DFT results

OH-terminated amorphous SiO2 (4.1 OH/nm²), reaction O-H* + O-Hf(C5H5)(NMe2)2* → (O)2Hf(C5H5)(NMe2)* + HNMe2 (later ligand exchange; following O-H* + HfCp(NMe2)3 → O-Hf(C5H5)(NMe2)2* + HNMe2; the grafted Hf is bonded to one O of the surface), 1.45 nm² simulation cell by rev-vdW-DF2//r2SCAN+rVV10 (remark: not checked against measurements; one patch of a glass that a learned potential made) => energy of reaction to the separated products 0.14 eV, ΔE(ads. products), pre-desorption reaction energy -0.36 eV, product desorption energy 0.50 eV
clean Ru(0001) surface, reaction RuO4 → RuO3* + O* at a full inhibitor layer of CF3COOH (bound by CF3COOH → C2O2F3* + ½ H2; 6.3 per nm²), 1.57 nm² periodic slab model by rev-vdW-DF2//r2SCAN+rVV10 (remark: not checked against measurements; the inhibitors move aside, over an unknown barrier) => energy change of reaction from isolated reactants to adsorbed products -2.03 eV
bare Co(0001), reaction MoCl5 → MoCl4* + Cl* at a full inhibitor layer of acetic acid (bound by AcOH → C2H3O2* + ½ H2; 6.8 per nm²), 1.47 nm² cell by rev-vdW-DF2//r2SCAN+rVV10 (remark: not checked against measurements; a product has no bond to the surface, and might desorb; the inhibitors move aside, over an unknown barrier) => energy change of reaction from isolated reactants to adsorbed products -0.50 eV
reaction Rh(cyclo[CH2CH2CHCHCH2CHCHCH])(acac)* → Rh(acac)* + cyclo[CH2CH2CHCHCH2CHCHCH]* on Rh(211), acac: acetylacetonate by optB88-vdW//rev-vdW-DF2 (remark: this method puts whole depositions too far uphill) => reaction energy at infinite separation of the adsorbed species -0.18 eV